According to r2SCAN meta-GGA, Ti3AuN (No. 63) has a formation enthalpy of -1.10 eV atom⁻¹.

According to r2SCAN+rVV10, AgZn2AlS4 (I-42m) has a formation enthalpy of -0.92 eV atom⁻¹.

At the rev-vdW-DF2 level, Sc2NCl2 (No. 164) shows a formation enthalpy of -2.21 eV atom⁻¹.

At the r2SCAN+U level, CaNdCoO4 (No. 107) shows a formation enthalpy of -2.72 eV atom⁻¹.

At the r2SCAN meta-GGA level, Nd2Cu2Hg (No. 65) shows a formation enthalpy of -0.34 eV atom⁻¹.

According to r2SCAN meta-GGA, Ca2GdRuO6 (No. 14) has a formation enthalpy of -2.68 eV atom⁻¹.

According to r2SCAN meta-GGA, Sc4TiS8 (R-3m) has a formation enthalpy of -1.91 eV atom⁻¹.

According to r2SCAN meta-GGA, rhombohedral BiAlO3 has a formation enthalpy of -2.27 eV atom⁻¹.

At the r2SCAN+U level, ZnFe2Sb2O8(OH)2 (No. 14) shows a formation enthalpy of -1.43 eV atom⁻¹.

According to r2SCAN+rVV10, VS2 (No. 187) has a formation enthalpy of -1.05 eV atom⁻¹.

At the HSE06 hybrid DFT level, HfAsSe (No. 71) shows a formation enthalpy of -1.19 eV atom⁻¹.

According to HSEsol, AgCu2SbTe4 (I-4) has a formation enthalpy of -0.11 eV atom⁻¹.

According to r2SCAN meta-GGA, Zr5Pb3O (No. 193) has a formation enthalpy of -0.90 eV atom⁻¹.

At the r2SCAN+rVV10 level, NdBi2 (No. 63) (NSP calculation) shows a formation enthalpy of -0.78 eV atom⁻¹.

According to r2SCAN meta-GGA, Sc3GeN2 (P63/mmc) has a formation enthalpy of -1.71 eV atom⁻¹.

According to r2SCAN meta-GGA, Ca3Al (No. 62) has a formation enthalpy of -0.14 eV atom⁻¹.